We ran HISS on K$_{4}$SiGeP$_{4}$ [I222, #23] (uniaxial strain ε = -1% along [001]) and found that its computed lowest direct band-gap energy E$_{dir}$ is 2.563 eV.
We ran SevenNet-l3i5 (machine-learned potential) on SnTaNbO6 [Cm] (+1% biaxial strain in the (001) plane, other dimensions held) (remark: without LO-TO splitting) and found that its highest Γ-point phonon frequency is 801 1/cm.
When MgAuO$_{2}$ [C2/m, #12] is calculated with GGA-PBEsol, the average electron effective mass is 0.25 m_e.
We ran GGA-PBEsol on NbMo2Si6 [C222] (+1% biaxial strain in the (001) plane) and found that its cell volume per atom is 13.8 A^3/atom.
When In$_{4}$PBiSb$_{2}$ [R3m, #160] is calculated with PET-MAD-S 1.6 (machine-learned potential), the formation energy per atom is -0.18 eV/atom.
When cubic double perovskite strontium aluminum tantalate (pressurized to 4 GPa) is calculated with HSE06+BSE, the binding energy E$_{bind}$ of the lowest momentum-direct exciton is 0.711 eV and the n at 589 nm including e–h interaction is 2.121.
We ran r2SCAN meta-GGA on Ga$_{4}$PSb$_{3}$ [Cm, #8] (-0.8% (001) biaxial strain) and found that its d$_{max}$ from Ga to its first coordination shell is 2.674 Å and its relative change in the (001) interplanar spacing is 0.545 %.
When BaMgS$_{2}$O$_{8}$ [R$\bar{3}$, #148] is calculated with PET-MAD-S 1.6+D3(BJ) (machine-learned potential), the wavenumber of the lowest-lying optical phonon at the Brillouin zone centre (negative if imaginary) is 102.2 1/cm, the directionally averaged lattice thermal conductivity κ$_{L}$ at room temperature is 2.842 W/mK, the lattice contribution to the thermal conductivity normal to the c axis at room temperature is 3.295 W/mK, the lattice contribution to the c-axis thermal conductivity at room temperature is 1.937 W/mK and the directionally averaged lattice thermal conductivity at room temperature without isotope scattering is 2.856 W/mK.
We ran GW (G0W0@HSE06) on SiSSe [Ima2, #46] (pressurized to 2 GPa) and found that its computed E$_{g}$ is 3.89 eV.
When tin [P$\bar{6}$2m, #189] is calculated with HSE06 hybrid DFT, the computed E$_{g}$ is 0.00 eV. In experiments on Sn (α), the band gap is 0.0 eV (300 K, direct).
When MgCdSi$_{2}$Sb$_{4}$ [I$\bar{4}$, #82] is calculated with PET-OMat-S (machine-learned potential), the formation energy per atom is 0.03 eV/atom.
When barium monosilicide [Pnma, #62] is calculated with r2SCAN+SOC, the D(E) averaged from about 0.4 eV below to about 0.4 eV above E$_{F}$ is 0.354 states/eV per atom.
We ran PET-OMat-S (machine-learned potential) on tetragonal Mn$_{3}$Ga (uniaxial strain ε = -2% along [001]) (remark: without LO-TO splitting) and found that its highest Γ-point phonon frequency is 286 1/cm.
We ran GW (G0W0@r2SCAN) on YAgSe$_{2}$ [P$\bar{4}$2$_{1}$m, #113] and found that its computed lowest direct band-gap energy E$_{dir}$ is 1.886 eV.
When Cd$_{3}$SnSeTe$_{3}$ [P4/mmm, #123] is calculated with PET-OMAD-S (machine-learned potential), the wavenumber of the lowest-lying optical phonon at the Brillouin zone centre (negative if imaginary) is -36.81 1/cm.
When Sc3Sb2 [R-3m] (on the lattice of Sc3Bi2) is calculated with HISS, the D(E) averaged from about 0.2 eV below to about 0.2 eV above E$_{F}$ is 0.778 states/eV per atom.
When TlSnBr$_{3}$ [R$\bar{3}$, #148] is calculated with rVV10, the harmonic average of the effective mass of holes over crystal directions is 0.685 m_e, the G$_{Hill}$ is 1.20 GPa, the Hill Young's modulus E$_{H}$ is 3.49 GPa, the elastic constant C$_{11}$ is 21.23 GPa and the elastic constant C$_{12}$ is 20.30 GPa.
We ran GGA-PBEsol on TiNbGe [P$\bar{6}$2m, #189] and found that its compression modulus is 173 GPa.
When Nb$_{3}$As [Pm$\bar{3}$n, #223] is calculated with MACE-MPA-0 (machine-learned potential) (remark: without LO-TO splitting), the highest Γ-point phonon frequency is 224 1/cm.
We ran SG4 on Zn$_{2}$Ge$_{2}$Bi$_{3}$As [C2, #5] (constrained to the Zn$_{2}$Sn$_{2}$Bi$_{3}$As lattice) and found that its D(E) averaged from about 0.2 eV below to about 0.2 eV above E$_{F}$ is 0.114 states/eV per atom.
We ran DFT-LDA on InB$_{3}$N$_{4}$ [Cm, #8] (-0.5% (001) biaxial strain) and found that its computed E$_{g}$ is 0.53 eV.
When Mo$_{2}$CuRh [Pmm2, #25] is calculated with HSE06 hybrid DFT, the D(E) averaged from about 0.2 eV below to about 0.2 eV above E$_{F}$ is 0.525 states/eV per atom and the average electron speed at the Fermi level is 5.311 10⁵ m/s.
When Cs$_{2}$CdGeCl$_{6}$ [Fm$\bar{3}$m, #225] is calculated with GGA-PBEsol, the harmonic average of the effective mass of holes over crystal directions is 0.575 m_e, the G$_{Hill}$ is 15.45 GPa, the Hill Young's modulus E$_{H}$ is 40.14 GPa, the elastic constant C$_{11}$ is 62.56 GPa and the elastic constant C$_{12}$ is 18.63 GPa.
We ran GGA-PBEsol on CdBe$_{7}$S$_{5}$Se$_{3}$ [P3m1, #156] (+1.5% (0001) biaxial strain, out-of-plane dimension fixed) and found that its elastic strain energy is 4.403 meV/atom and its mean in-plane stress σ$_{∥}$ (positive = tensile) is 2.791 GPa.
We ran HSE06+D3(BJ) on Br$_{4}$ICl$_{3}$ [Imm2, #44] (remark: doubtful: it relaxed to a cell whose proportions differ from the given one's by over 8%) and found that its average electron effective mass is 1.25 m_e.
When MgTi2Pd3 [P4/mmm] is calculated with r2SCAN meta-GGA, the formation energy per atom is -0.58 eV/atom.
We ran r2SCAN+SOC on Zn$_{3}$Te$_{2}$Se [Immm, #71] and found that its formation energy per atom is -0.31 eV/atom.
When Ru$_{2}$CuAl$_{3}$ [P4/mmm, #123] is calculated with GGA-PBEsol, the formation energy per atom is -0.57 eV/atom.
We ran r2SCAN+D3(BJ) on Ti$_{2}$Pt$_{2}$S$_{3}$Se$_{5}$ [Pm, #6] and found that its formation energy per atom is -0.91 eV/atom.
When In$_{5}$P$_{3}$As$_{2}$ [C2, #5] is calculated with PET-OMAD-S (machine-learned potential), the cell volume per atom is 26.5 A^3/atom.
We ran r2SCAN meta-GGA on CdSb$_{2}$ [I4$_{1}$22, #98] (-1.5% (110) biaxial strain) and found that its cell volume per atom is 31.4 A^3/atom.
When scandium antimonide [P6$_{3}$/mmc, #194] (pressurized to 0.5 GPa) is calculated with DFT-LDA, the D(E) averaged from about 0.2 eV below to about 0.2 eV above E$_{F}$ is 0.251 states/eV per atom and the average electron speed at the Fermi level is 5.138 10⁵ m/s.